DFT results

free-standing (011) slab of polar orthorhombic (Pca21) ZrO2 with 12 cation layers, polar c axis, bare surfaces, positive and negative faces defined by the polarization before relaxation
functional: r2SCAN+rVV10
remark: not checked against measurements; the film left that phase as it relaxed, and what it became depends on the search
mean M–(μ_3-O) bond distance on the face with positive bound charge: 2.16 angstrom
mean Bader charge of 3-coordinate oxygen at the positively polarised face: -1.32 e

free-standing Hf0.5Zr0.5O2 slab (parent phase: monoclinic P21/c, orientation: (111), cation layers: 8), cations ordered in alternating Hf and Zr planes, 4 H2O per surface, in-plane cell area 49 Å²
functional: r2SCAN+rVV10
remark: not checked against measurements; sensitive to the arrangement of H
average bond length of 3-fold coordinated O at the surface with the lower vacuum level: 2.11 angstrom
mean Bader partial charge of O with cation coordination number 3 at the lower-vacuum-level termination: -1.31 e
average bond length of 4-fold coordinated O at the surface with the lower vacuum level: 2.18 angstrom
mean Bader partial charge of O with cation coordination number 4 at the lower-vacuum-level termination: -1.35 e
average bond length of OH bonded to 1 cation on the surface with the lower vacuum level: 2.13 angstrom
average partial charge (Bader) on OH attached to 1 cation on the face where the vacuum level is lower: -0.70 e

substrate-free HfO2 film 5 cation layers thick, cut parallel to the (101) plane of the tetragonal P42/nmc crystal, indices based on a 3.6 × 3.6 × 5.2 Å unit cell, F substituted for 2 O per 45 Å² on each face, 2 F per O removed
functional: r2SCAN+rVV10
remark: not checked against measurements; it may have no barrier to the lower form; only metastable
mean cation–O bond length for 3-coordinate O at the surface: 2.12 angstrom
average net atomic charge (Bader) of surface oxygen with 3 cation neighbors: -1.31 e
mean cation–O bond length for 4-coordinate O at the surface: 2.24 angstrom
average net atomic charge (Bader) of surface oxygen with 4 cation neighbors: -1.34 e